Computed values

Crystal; Symmetry; System; Method; Remark; Result; experiment
CaLaGaO4; Pnma; -; r2SCAN meta-GGA; -; calculated energy band gap 4.07 eV; -
CaCuAs; P63/mmc; temperature: 300; r2SCAN meta-GGA; -; "r2SCAN Boltzmann-transport lattice thermal conductivity κl along the best-conducting direction at 300 K 6.28 W/m·K; 300 K lattice thermal conductivity (LTC) in the lowest-κ direction from r2SCAN Boltzmann transport calculations 3.16 W/m·K; lattice thermal conductivity anisotropy ratio κ_max/κ_min at 300 K (BTE, r2SCAN) 1.99; Tr(κL)/3 of the isotopically pure material at 300 K (BTE, r2SCAN functional) 5.31 W/m·K; mean relative phonon linewidth at 300 K (r2SCAN) 1.5 %; off-diagonal share of the lattice thermal conductivity at 300 K from r2SCAN Boltzmann transport 3 %"; -
GaOF; Pmn21; -; r2SCAN meta-GGA; -; volume 10.5 Å³/atom; -
LiMgGa; Pnma; -; r2SCAN meta-GGA; -; "mass density 3.20 g/cm^3; signed distance to the hull of all other phases (positive above) 33 meV atom⁻¹; energy of cohesion 2.27 eV per atom; N(EF) 0.21 per eV per atom"; -
Dy2Pd3Ga5; Ibam; -; r2SCAN meta-GGA; -; volume 18.1 Å³/atom; -
Ti3C2O; P63/mmc; -; r2SCAN meta-GGA; -; enthalpy of formation -1.63 eV per atom; -
BaTa2S4; Pmc21; -; r2SCAN meta-GGA; -; enthalpy of formation -1.59 eV per atom; -
Zn2(PO4)(OH); Pnnm; -; HSE06 hybrid DFT; -; calculated energy band gap 5.16 eV; -
cubic Na3PSe4; I-43m; -; r2SCAN+rVV10 with independent particles and HSE06's gap, where absorption reaches 1 per μm; 1.21 eV above the gap; photon energy at which the absorption coefficient reaches 1 μm⁻¹ 3.22 eV; -
Li2NiF4; Cmmm; -; r2SCAN+U; -; "mass density 3.48 g/cm^3; signed distance to the hull of all other phases (positive above) 55 meV atom⁻¹"; Li2NiF4 (inverse spinel, Fd-3m): density = 3.44 g/cm³
BiPt2O4; I41/a; -; r2SCAN meta-GGA; -; rms group velocity of electrons at the Fermi energy 3.21 10⁵ m/s; -
BaCo2P2; I4/mmm; -; r2SCAN meta-GGA; -; calculated energy band gap 0.00 eV; -
GeSe; Cmc21; -; r2SCAN+rVV10 with independent particles and HSE06's gap; -; "independent-particle electronic dielectric constant 25.54; spread in the absorption edge across light polarizations 0.08 eV; theoretical maximum solar cell efficiency for a film 30 nm thick 21.6 %; α(589 nm) 68.22 per μm"; -
HfWSi; P-62m; -; r2SCAN meta-GGA; -; enthalpy of formation -0.54 eV per atom; -
AlC2O3; C2/m; -; r2SCAN+rVV10; -; net spin moment 0.00 μB/atom; -
Tm2Ir5B4; Fmmm; -; r2SCAN meta-GGA; 4f moments left out; net spin moment 0.00 μB/atom; -
SbOBr; Pnma; -; HSE06 hybrid DFT; -; calculated energy band gap 3.47 eV; -
RbK3Nb3SbO12; R-3m; -; at 0 K, the Pockels tensor; -; "maximum clamped Pockels coefficient r^S 0.00 pm/V; max. n³r^S/ε (ε parallel to the field) 0.00 pm/V; clamped (n³r)_max 0.0 pm/V"; -
Tl2HgBr4; Pbam; -; r2SCAN+rVV10; -; volume 32.9 Å³/atom; -
Ba2CaI3Cl3; P31m; -; r2SCAN+rVV10; -; low-frequency dielectric constant 8.4; -
KIrTe2; R-3m; -; r2SCAN with spin-orbit coupling; -; "valence-band-edge spin splitting calculated with r²SCAN 0.000 meV; Rashba parameter at the VBM (r2SCAN) 0.00 eV Å; r2SCAN spin splitting at the conduction band minimum 0.000 meV; r²SCAN conduction-band-edge Rashba constant 0.00 eV Å; valley splitting at the valence band maximum (r2SCAN) 0.000 meV"; -
BiSn3Se4Br; Cm; -; r2SCAN meta-GGA; -; electronic contribution to the dielectric constant 17.82; -
TlTaCl6; R-3; start: HSE06; G0W0 from HSE06 with spin-orbit coupling; -; calculated energy band gap 4.91 eV; -
TiH3; Fm-3m; -; r2SCAN meta-GGA; -; net spin moment 0.14 μB/atom; -